A neutral gallium-on-aluminum antisite defect (site 1 of 2) in monoclinic Al2 As5 Ga6 P3 (Pm) (32-atom cell, from the pure elements) was studied in PBEsol+D3 (remark: doubtful: it includes the strain energy of another functional's geometry), where its formation energy equals 0.25 eV. A neutral zinc vacancy in tetragonal Ag6 Ga1 Zn1 (P4/mmm) (32-atom cell, from the pure elements) was studied in PET-MAD-S 1.6 (machine-learned potential), where its formation energy equals 0.81 eV. Within GAM, a neutral indium vacancy (site 2 of 6) in trigonal As4 In6 P1 Sb1 (P3m1) (36-atom cell, from the pure elements) (remark: doubtful: it includes the strain energy of another functional's geometry) is found to have a formation energy of 3.27 eV. Within AM05, a neutral tellurium-on-sulfur antisite defect (site 2 of 3) in monoclinic Cd2 Hg2 S3 Te1 (Pm) (32-atom cell, from the pure elements) (remark: doubtful: it includes the strain energy of another functional's geometry) is found to have a formation energy of 0.18 eV. A neutral platinum-on-ruthenium antisite defect in orthorhombic Al4 Co2 Pt1 Ru1 (Cmmm) (32-atom cell, from the pure elements) was studied in HSE06 (remark: doubtful: it includes the strain energy of another functional's geometry), where its formation energy equals -2.37 eV. A neutral cadmium vacancy in trigonal Cd1 Mg2 O8 Zn5 (P3m1) (64-atom cell, from the pure elements) was studied in r2SCAN (remark: doubtful: a reported test of magnetic order or of stability may not show what is said of it), where its formation energy equals 4.53 eV. A neutral silver vacancy (next to 6 Ag and 6 Cu) in trigonal Ag5 Cu4 (P31m) (27-atom cell, Ag-rich) was studied in HSE06 (remark: doubtful: it includes the strain energy of another functional's geometry), where its formation energy equals 0.70 eV. Within optPBE-vdW, a neutral tellurium vacancy (site 2 of 2) in rhombohedral As1 Ge3 La8 Te4 (R-3m) (32-atom cell, from the pure elements) (remark: doubtful: it includes the strain energy of another functional's geometry) is found to have a formation energy of 4.25 eV.